Computed values

the bond scission of adsorbed RhCl2 that gives RhCl* and Cl* on rhodium (211) was studied in rev-vdW-DF2, where its r(Rh···Cl) of the scissile bond in the transition structure equals 3.14 Å, its magnitude of the imaginary frequency at the transition state in the rigid-slab approximation equals 59 cm^-1, its Bader charge on the adsorbate in the transition state (net) equals -0.65 e and its ZPE difference between transition state and initial state equals -0.01 eV.